ordered SnS1.5Se0.5 [Pm] | PBE+D3(BJ) | formation energy -0.50 eV/atom
PbS4Si [P-4m2] | r2SCAN+rVV10 | formation energy -0.35 eV/atom
GeSnC2 [P3m1] | r2SCAN (remark: doubtful: it includes the strain energy of another functional's geometry) | formation energy 0.93 eV/atom
Hf2Se10SnZr2 [R-3m] | MACE-MPA-0 (machine-learned potential) (remark: doubtful: it relaxed to a cell whose proportions differ from the given one's by over 8%) | formation energy -0.90 eV/atom